SiO2(101) (α-cristobalite, 4.9 single silanols/nm²), those unreacted O-H bonds that were held in place (1 per cell) around the step O-SiMe3* + BCl3 → O-BCl2* + SiMe3Cl (earlier: SiMe3(NMe2) binds at O-H and loses NMe2 as HNMe2), computational cell 1.6 nm² in area by finite-field PBEsol (remark: not checked against measurements; each bond is taken as a local mode) → summed infrared intensity of their stretches (before the step, field normal to the surface) 2 km/mol
Si(100)-(2×1), with one H on each dimer atom, those unreacted Si-H bonds that were held in place (7 per cell) around the step Si-H* + HfCl4 → Si-HfCl3* + HCl, 1.2 nm² cell by finite-field PBEsol (remark: not checked against measurements; the product may have lower forms; each bond is taken as a local mode) → summed infrared intensity of their stretches (after the step, field normal to the surface) 50 km/mol
amorphous InGaZnO4 surface model (OH coverage = 6.9 nm⁻²), those unreacted O-H bonds that were held in place (6 per cell) around the step O-SnMe3* + H2O → O-SnMe2(OH)* + CH4 (earlier: SnMe4 binds at O-H and loses Me as CH4), computational cell 1.2 nm² in area by finite-field PBEsol (remark: not checked against measurements; one small patch, and a learned potential made the glass; another conformer than in r2SCAN+rVV10; the product may have lower forms; each bond is taken as a local mode) → summed infrared intensity of their stretches (after the step, field normal to the surface) 58 km/mol
H:Si0.5Ge0.5(100)-2×1 with both atoms of every dimer singly H-terminated, those unreacted Si-H bonds that were held in place (1 per cell) around the step Si-H* + Hf(NMe2)4 → Si-Hf(NMe2)3* + HNMe2, computational cell 1.2 nm² in area by finite-field PBEsol (remark: not checked against measurements; one random arrangement of the alloy; each bond is taken as a local mode) → summed infrared intensity of their stretches (before the step, field normal to the surface) 13 km/mol
hydroxylated α-Al2O3(0001), with 15.3 bridging OH per nm², those unreacted O-H bonds that were held in place (16 per cell) around the step O-H* + SiMe3(NMe2) → O-SiMe3* + HNMe2, 1.4 nm² cell by finite-field PBEsol (remark: not checked against measurements; each bond is taken as a local mode) → summed infrared intensity of their stretches (before the step, field normal to the surface) 85 km/mol
β-Si3N4(0001) functionalized with OH at 6.0/nm² and NH at 6.0/nm², those unreacted O-H bonds that were held in place (6 per cell) around the step O-H* + HfCl4 → O-HfCl3* + HCl, computational cell 1.5 nm² in area by finite-field PBEsol (remark: not checked against measurements; each bond is taken as a local mode) → summed infrared intensity of their stretches (before the step, field normal to the surface) 104 km/mol
AlN(10-10) with 1 ML NH2 atop surface Al and 1 ML H atop surface N (one per site), those unreacted N-H bonds that were held in place (4 per cell) around the step N-H* + HfCl4 → N-HfCl3* + HCl, computational cell 0.9 nm² in area by finite-field PBEsol (remark: not checked against measurements; the product may have lower forms; each bond is taken as a local mode) → summed infrared intensity of their stretches (after the step, field normal to the surface) 88 km/mol
hydroxyl-terminated bixbyite Y2O3(111) with 3.1 bridging OH groups per square nanometer, those unreacted O-H bonds that were held in place (5 per cell) around the step O-H* + SiMe3(NMe2) → O-SiMe3* + HNMe2, computational cell 1.9 nm² in area by finite-field PBEsol (remark: not checked against measurements; each bond is taken as a local mode) → summed infrared intensity of their stretches (before the step, field normal to the surface) 58 km/mol